Calculated properties

compound; case; functional; remark; log10 of the rate constant in s⁻¹ from the adsorbed state at 100 °C; log10 of the rate constant in s⁻¹ from the adsorbed state at 200 °C; log10 of the rate constant in s⁻¹ from the adsorbed state at 300 °C; log10 of the rate constant in s⁻¹ from the adsorbed state at 400 °C
pristine Ta(110) surface; reaction GaMe3 → GaMe2* + Me* (dissociative adsorption), 1.23 nm² supercell; transition-state theory on r2SCAN+rVV10; this method missed its lab check on barriers; 11.6; 11.9; 12.0; 12.1